Simulation summary

crystal  case  method  remark  result
reaction Mo(CH3NCH2)(N(CH3)2)* → Mo(N(CH3)2)* + CH3NCH2* on Mo/N-terminated β-Mo2N(001)  -  rev-vdW-DF2  this method missed its lab check; the saddle has no imaginary mode on a rigid slab  Ea from the adsorbed reactant 1.31 eV
the reaction CHNH2* → CNH2* + H* on Al-terminated Al3Ti(110)  -  RPBE//rev-vdW-DF2  -  Ea from the adsorbed reactant 0.69 eV
CCHCHCHCHC* dissociation to CHCHCHC* + CHC* on Mo3Si(110)-Si  -  rev-vdW-DF2  this method missed its lab check  Ea from the adsorbed reactant 1.43 eV
the reaction Al(C2H5)(acac)* → Al(C2H5)* + acac* on Al/Ni-terminated NiAl(110)  acac: acetylacetonate  RPBE//rev-vdW-DF2  -  Ea from the adsorbed reactant 1.28 eV
the reaction SiN* → N* + Si* on Ir(211)  -  rev-vdW-DF2  this method missed its lab check  Ea from the adsorbed reactant 0.76 eV
reaction NiCp(NO)* → Ni(Cp)* + NO* on Si-terminated NiSi2(111)  -  RPBE//rev-vdW-DF2  -  Ea from the adsorbed reactant 0.41 eV; transition-state level on the energy profile, with the gas-phase reactant as zero 0.22 eV
*CH3O → *CH3 + *O on t-MoSi2(112) (tetragonal phase, Si-terminated)  -  RPBE//rev-vdW-DF2  -  Ea from the adsorbed reactant 2.12 eV
loss of one H atom from adsorbed C2H2 to the surface, forming CHC* and H*, on Si-terminated Mo5Si3(110)  -  r2SCAN+rVV10//rev-vdW-DF2  the same calculation in rev-vdW-DF2 missed its lab check  Ea from the adsorbed reactant 1.74 eV; transition-state level on the energy profile, with the gas-phase reactant as zero -1.20 eV
Ta(NH)Br2* dissociation to TaNBr2* + H* over ε-TaN(10-11) with N termination  -  rev-vdW-DF2  this method missed its lab check  Ea from the adsorbed reactant 1.01 eV
surface reaction H2(ad) → 2 H(ad) on Rh(111) with coadsorbed PF3 (3.0 nm⁻²)  supercell area of 1.01 nm²  optB88-vdW//rev-vdW-DF2  the same calculation in rev-vdW-DF2 missed its lab check on clean surfaces' barriers; it may split as it lands  Ea from the adsorbed reactant 0.03 eV
loss of one O atom from adsorbed OSiO to the surface, forming SiO* and O*, on Si-terminated TaSi2(10-12)  -  r2SCAN+rVV10//rev-vdW-DF2  the same calculation in rev-vdW-DF2 missed its lab check  Ea from the adsorbed reactant 0.52 eV
the reaction SiBr2Cl2* → SiBrCl2* + Br* on Si-terminated C54-TiSi2(111)  -  optB88-vdW//rev-vdW-DF2  the same calculation in rev-vdW-DF2 missed its lab check  Ea from the adsorbed reactant 0.45 eV; transition-state level on the energy profile, with the gas-phase reactant as zero -0.11 eV